Simulation summary

compound  space group  system  functional  result
HgNa  Cmcm, orthorhombic  (001) face, 10.3 Å thin film  r²SCAN+D4  electronic density of states near the Fermi level (within about 0.2 eV) 0.354 states/eV per atom
AlBaO8P2  P-3m1, trigonal  Te_P defect, dopant: Te, 16.7%  r2SCAN  lattice parameter along the a axis 4.979 Å; cell parameter along the c axis 7.476 Å; average bond length at the dopant site (4 nearest neighbors) 1.812 Å; ΔV_atom/V_atom -1.039 %
Bi2OSr4  I4mm, tetragonal  (100) face, 5.0 Å thin film  r2SCAN  ionisation energy 2.5 eV
Ag2CdGeSe2Te2  Fmm2, orthorhombic  (110) face, 6.1 Å thin film  LDA  calculated band gap 0.9 eV